First-principles data

formula	space group	theory	remark	result
SnGe3SeS2Te	Pm	r2SCAN+rVV10	-	hole mass (harmonic mean over directions) 0.641 m_e; highest zone-centre vibration of the computed cell 300.7 cm⁻¹; energy of mixing from SnGe3Se3Te and SnGe3S3Te in the Pm structure 4.089 meV/atom
Ga5P2AsSb2	I-4m2	LDA	-	hole mass (harmonic mean over directions) 0.083 m_e
KRbMg2Ag2Te4	C222	TASK	-	hole mass (harmonic mean over directions) 0.857 m_e
Lu3InS6	R3	r2SCAN+D3(BJ)	-	hole mass (harmonic mean over directions) 0.548 m_e
Al3AsSb2	P3m1	GGA-PBEsol	-	hole mass (harmonic mean over directions) 0.182 m_e; shear modulus (Hill average) 31.22 GPa; Young's modulus (Hill average) 79.46 GPa; elastic constant C11 104.5 GPa; elastic constant C12 36.68 GPa
half-Heusler HfPtGe	-	rev-vdW-DF2	-	hole mass (harmonic mean over directions) 0.299 m_e
CsKLi2Sn2S4	Cm	GGA-PBEsol	-	hole mass (harmonic mean over directions) 1.534 m_e; shear modulus (Hill average) 8.81 GPa; Young's modulus (Hill average) 22.45 GPa; highest zone-centre vibration of the computed cell 450.4 cm⁻¹; Poisson's ratio (Hill average) 0.274; longitudinal speed of sound in a polycrystal 2.882 km/s
Al3GaSb3P	R3m	r²SCAN	-	hole mass (harmonic mean over directions) 0.216 m_e; highest zone-centre vibration of the computed cell 369.1 cm⁻¹; energy of mixing from Ga4Sb3P and Al4Sb3P in the P-43m structure 2.597 meV/atom
K2AuF	R-3m	r2SCAN-L	-	hole mass (harmonic mean over directions) 1.739 m_e
MgPbHg2S4	Cm	LDA	doubtful: the gap is so narrow that the bands may be inverted	hole mass (harmonic mean over directions) 0.828 m_e
Ga4Se5S	Cm	optB88-vdW	doubtful	hole mass (harmonic mean over directions) 0.866 m_e
InAlCl6	C2	BEEF-vdW	doubtful	hole mass (harmonic mean over directions) 2.590 m_e